Simulation summary

* SiGe₂N₄ in I4̄2d, #122, neutral interstitial N, 28-atom supercell: r2SCAN+D3(BJ) calculated largest gap near EF 0.851 eV, calculated highest occupied to lowest unoccupied eigenvalue gap 0.851 eV
* NbCd₃(111) surface in Pm3̄m, #221, 9.8 Å thick film: BLYP (remark: doubtful: it includes the strain energy of another functional's geometry) E_surf 0.95 J/m²